Experimentally, HfTiO4 (orthorhombic, Pbcn) has an optical gap of 3.42 eV (film, annealed, indirect allowed transition, XPS Hf:Ti 0.38:0.62, optical absorption). Calculations on hafnium titanate (space group P2/c, #13) with HSE06 yield a calculated E_gap of 4.83 eV.

With r2SCAN, we obtain for half-Heusler SnCoV (space group F-43m, #216) a theoretical density of 7.94 g/cm^3, an energy relative to competing phases of 11 meV per atom and a cohesion energy of 4.31 eV atom⁻¹.

Calculations on Zr8Tc (space group P-1) (no spin) with r2SCAN yield a ΔH_f of -0.10 eV atom⁻¹.

Calculations on Sn2Cd2SbP3 (space group C2, #5) with AMSET without the carriers' screening of phonons (r²SCAN's bands fitted to HSE06's, with spin-orbit coupling) yield an AMSET-calculated electron mobility μ_e at room temperature of 3947 cm²/(V s), an AMSET-calculated power factor (PF) at room temperature, maximised over electron concentration of 8.4 μW/(cm K²), a Seebeck coefficient calculated with AMSET at room temperature and an electron concentration of 10¹⁹ cm⁻³ of -61 μV/K, a maximum figure of merit zT under electron doping at room temperature using an assumed lattice thermal conductivity of 0.21, a second-best-axis μ_n at room temperature computed with AMSET of 4002 cm²/(V s) and a polar optical phonon scattering rate of electrons in the pure crystal at room temperature of 5.2 per ps.

When Al2S3 (wurtzite) is measured, the band gap is 4.1 eV (298 K). Calculations on aluminum sulfide (space group Imm2, #44) with r2SCAN yield a calculated E_gap of 2.46 eV.

Calculations on pyrochlore Pt2Sm2O7 (temperature: 300) with r2SCAN yield a c-axis lattice thermal conductivity at room temperature from the Boltzmann transport equation with r2SCAN of 16.31 W/mK.

Calculations on Sb2Br5Cl (space group P1, #1) with DD-RSH-CAM with spin-orbit coupling yield a calculated E_gap of 3.16 eV.

With HSE06, we obtain for Be18CuBSe20 (space group I-42m, #121) a mean atomic volume of 17.1 A^3/atom.

Calculations on TiZr2HfO8 (space group P2_1, #4) with r²SCAN+rVV10 yield a theoretical density of 6.66 g/cm^3, an energy relative to competing phases of 34 meV per atom and a cohesion energy of 7.54 eV atom⁻¹.

Calculations on RbSbS2 (11-2) (space group C2/c, #15) with r²SCAN+rVV10 yield a surface energy of 0.29 J/m2.

With r2SCAN, we obtain for PaAs (space group Fm-3m) a net magnetization of 0.00 μ_B/atom.

With r2SCAN, we obtain for Ga4ZnTaHfSi (space group Pmm2, #25) a theoretical density of 9.64 g/cm^3, an energy relative to competing phases of 65 meV per atom, a cohesion energy of 4.28 eV atom⁻¹ and a total DOS at the Fermi energy of 0.14 per eV per atom.

Calculations on ZnBiO3 (space group R3, #146) with HSE06 yield a calculated minimum vertical gap between the valence and conduction bands of 2.25 eV.

With r²SCAN+rVV10, we obtain for Bi3Ag (space group Imm2, #44) a net magnetization of 0.00 μ_B/atom.

Calculations on ScGeTe (space group P4/nmm) with r²SCAN+rVV10 yield a ΔH_f of -0.90 eV atom⁻¹.

With r2SCAN, we obtain for Al3InAs4 (103) (space group I-42m, #121) a surface energy of 0.95 J/m2.

Calculations on B21O24N5 (space group C2, #5) with r2SCAN yield a proportion of the positive part of the thermal expansion coefficient α at room temperature cancelled by phonons with Grüneisen parameter γ < 0, from the r2SCAN functional of 108 % and a mean linear thermal expansion coefficient at room temperature within the full quasi-harmonic approximation (r2SCAN) of -2.1 10⁻⁶/K.

Calculations on Hf18MgLi5N24 (space group P-3m1, #164) with r2SCAN yield a width of the transparency window above the lowest plasmon of 0.55 eV, a photon-energy span of the hyperbolic band of 0.00 eV, a chroma in the L*a*b* color space of 35, a L* value of 34, a red–green coordinate a* of 28 and a CIE b* of -22.

With r²SCAN+rVV10, we obtain for In2Se3 (space group Pna21) a net magnetization of 0.00 μ_B/atom.

Calculations on Ga7Pt3 (211) (space group Im-3m, #229) with r2SCAN yield an E_vac − E_F of 4.34 eV.

Calculations on iridium trioxide (10-11) (space group P6_322, #182) with r2SCAN yield a surface energy of 1.20 J/m2.

Calculations on Pt2HfO6 (space group P-31m) with r²SCAN+U yield a theoretical density of 10.78 g/cm^3.

With r²SCAN+rVV10, we obtain for Ba2TlF7 (space group P2_1/c, #14) a bulk modulus K of 65 GPa.

Calculations on Al3Be17Co4 (space group P-4m2, #115) with r2SCAN yield a bulk modulus K of 159 GPa.

With r²SCAN+U, we obtain for URaO4 (space group Pbcm, #57) a bulk modulus K of 98 GPa.

With r2SCAN, we obtain for BeSrRb2I4Br2 (space group Cmc2_1, #36) a net magnetization of 0.00 μ_B/atom.

Calculations on YSc3B8 (space group P6/mmm) with r2SCAN yield a net magnetization of 0.00 μ_B/atom.

Calculations on CuPd3O4 (space group Pmna) (temperature: 300) with Boltzmann equation in r²SCAN+U (remark: without scattering by spins) yield an average κ_lat (r2SCAN+U, 300 K) of 56.1 W/mK, a smallest principal value of the lattice thermal conductivity tensor at room temperature from the Boltzmann transport equation with r²SCAN+U of 50.78 W/mK and a lattice thermal conductivity anisotropy κ_max/κ_min at room temperature (r2SCAN+U, BTE) of 1.16.

With r2SCAN, we obtain for BeB2O4 (space group R-3, #148) (temperature: 300) a c-axis lattice thermal conductivity at room temperature from the Boltzmann transport equation with r2SCAN of 129.03 W/mK and a r2SCAN lattice thermal conductivity to linear CTE ratio κ_L/α at room temperature of 34.51 MW/m.

Calculations on Zn3Pr4Si5 (space group P-6m2, #187) with r2SCAN yield a shear modulus G of 69 GPa.

Calculations on Pd2Cu11Zn7 (space group I4/mmm) with r2SCAN yield a ΔH_f of -0.17 eV atom⁻¹.

With r2SCAN, we obtain for Cd3Te2S (space group Cmc2_1, #36) a theoretical density of 5.48 g/cm^3, an energy relative to competing phases of 16 meV per atom and a cohesion energy of 2.41 eV atom⁻¹.